First-principles data

Within LAK + Boltzmann transport with a constant mean free path, MgOs3B4 [Cmcm] (r2SCAN structure, axes a < c < b) (remark: the same calculation in r2SCAN missed its lab check; so anisotropic that a polycrystal's value can lie far from the mean) is found to have an ordinary weak-field Hall coefficient at 295 K (negative if electron-like) (field along a) of -2.70 ×10⁻¹⁰ m³/C, an ordinary weak-field Hall coefficient at 295 K (negative if electron-like) (field along b) of 2.07 ×10⁻¹⁰ m³/C, an ordinary weak-field Hall coefficient at 295 K (negative if electron-like) (field along c) of -0.295 ×10⁻¹⁰ m³/C and an ordinary weak-field Hall coefficient at 295 K (negative if electron-like) (averaged over directions) of -0.309 ×10⁻¹⁰ m³/C. Within r2SCAN meta-GGA, Ti at the fcc Cu Σ7 (321)[-111] symmetric tilt GB (0.96 nm² per solute atom) (remark: not checked against measurements) is found to have a free-surface segregation energy from a substitutional site in bulk Cu (negative if bound) (solute left where the cleavage finds it) of 0.14 eV.